Mo, thin film exposing the (001) face, around 8 angstroms thick, outermost molybdenum swapped out for iron / PBEsol / net magnetization 0.32 μB/atom
Co3Ni3Pt (P63/m), (0001) surface plane, thickness t = 8.2 Å / r2SCAN+rVV10 / net magnetization 1.23 μB/atom
Mg3Rh2Zn4 (C2/m) / PBEsol / ΔHf -0.31 eV/atom
Co3Se2Sn2 (R-3m), I substituting for Se (ISe), substituted fraction x = 1/8 / optB88-vdW (remark: doubtful: it includes the strain energy of another functional's geometry) / substitution energy 1.35 eV
Al3Fe2Mn (P4/mmm), (101) surface plane, thickness t = 5.4 Å / PBEsol / average DOS within approximately ±0.2 eV of the Fermi level 1.029 states/eV per atom / spin polarization near the Fermi level -34.78 % / maximum local spin moment 2.581 Bohr magnetons
Cu8Si (I4/mmm), (100) surface, 7.5 Å film / r2SCAN / work function Φ 4.45 eV
Al6La2Zn3 (P-62m), (10-10) surface plane, thickness t = 13.4 Å / r2SCAN / average DOS within approximately ±0.2 eV of the Fermi level 0.483 states/eV per atom
F7SrTa (P21/m) / PBEsol / calculated energy band gap 5.70 eV
Zr3CuAl3Si2 (P31m), neutral Zr-on-Cu antisite, 54-atom cell / HSE06 / average DOS within approximately ±0.4 eV of the Fermi level 0.400 states/eV per atom
AsClSe (P63mc), atomically thin sheet, 1-layer slab / PET-OMat-S (machine-learned potential) (remark: doubtful: it includes the strain energy of another functional's geometry) / ΔHf -0.45 eV/atom
Cu4Mg3Zr (R-3m) / PBEsol / bulk elastic modulus 89 GPa
AlIrU (P-62m), (10-10) surface plane, thickness t = 5.9 Å / PBEsol / avg. NN distance rNN 2.624 Å / z_max − z_min of the slab's atomic positions 4.690 Å / minimum interatomic distance 2.519 Å
Pt3Cu2Al3 (P4mm), neutral Pt-on-Al antisite (next to 6 Al, 4 Cu and 2 Pt), 32-atom cell, from the pure elements / r2SCAN / defect formation enthalpy ΔHf -1.00 eV
Rb2SiF6 (Fm-3m) / HSE06@PBE / calculated energy band gap 9.60 eV
Sb2SrZn (P4/nmm), Y substituting for Sr (YSr), substituted fraction x = 1/8 / MACE-MPA-0 (machine-learned potential) / substitution energy 0.11 eV
MgMn2Cl6 (C2/m), neutral Mn vacancy, 36-atom cell / r2SCAN+rVV10 (remark: not the ground state) / average outward breathing displacement of the defect's nearest neighbours 0.093 Å / maximum displacement of a host atom from its unrelaxed position 0.260 Å
SnTe2 (Pa-3), (110) surface plane, thickness t = 5.3 Å / LDA / ionization potential (IP) 4.80 eV
Al3Cr (I4/mmm), Fe substituting for Cr (FeCr), substituted fraction x = 1/8 / HSE12s / average DOS within approximately ±0.4 eV of the Fermi level 0.233 states/eV per atom / spin polarization near the Fermi level -3.75 % / total magnetic moment per cell 0.494 Bohr magnetons / maximum local spin moment 3.849 Bohr magnetons
LaRh2P2 (P3221), neutral La-on-Rh antisite (site 2 of 2), 30-atom cell / r2SCAN+SOC / average DOS within approximately ±0.4 eV of the Fermi level 0.490 states/eV per atom
CaGa2GePd (I4mm), neutral Ca on the Pd site (CaPd), 25-atom supercell, referenced to the pure elements / PBEsol / defect formation enthalpy ΔHf 2.62 eV
CaMoO4 (P4/nbm) / rSCAN / average electron effective mass 1.53 m_e
SrIr2In9 (P6/mmm), neutral In-on-Ir antisite, 36-atom cell, from the pure elements / r2SCAN / defect formation enthalpy ΔHf 2.47 eV
MgPt5Zn4 (P4/mmm), (110) surface plane, thickness t = 8.1 Å / r2SCAN / work function Φ 4.57 eV
NbS (P-3m1), Na substituting for Nb (NaNb), substituted fraction x = 1/18 / r2SCAN / average DOS within approximately ±0.4 eV of the Fermi level 0.545 states/eV per atom
C5Nb5Zr (P-1), Hf substituting for Nb (HfNb) (site 2 of 3), substituted fraction x = 1/15 / HSE06 / average DOS within approximately ±0.4 eV of the Fermi level 0.289 states/eV per atom
Y2ZnO4 (C2/m), Hf substituting for Y (site 2 of 2), 1 in 8 / r2SCAN+D3(BJ)-ATM / total magnetic moment per cell 1 Bohr magnetons / maximum local spin moment 0.055 Bohr magnetons
CsH2KPd (I4mm), (110) surface plane, thickness t = 12.0 Å / HSEsol / CBM depth below vacuum 1.42 eV
IrNi3Pt3 (R-3) / r2SCAN / average DOS within approximately ±0.4 eV of the Fermi level 1.139 states/eV per atom / spin polarization near the Fermi level -34.46 % / maximum local spin moment 0.924 Bohr magnetons
Ge5PbRh8Si2 (Pm), distant pair / HSE06 / average DOS within approximately ±0.4 eV of the Fermi level 0.351 states/eV per atom
AuIn3Ti4 (P4/mmm), (110) surface plane, thickness t = 6.2 Å / PBEsol / E_surf 1.50 J m-2
AgS2Y (C2/m) / PBEsol / volume per atom 22.3 Å³ per atom
Co2TaTe3 (P21/m) / rev-vdW-DF2 / average DOS within approximately ±0.4 eV of the Fermi level 0.844 states/eV per atom / spin polarization near the Fermi level -19.46 % / maximum local spin moment 1.112 Bohr magnetons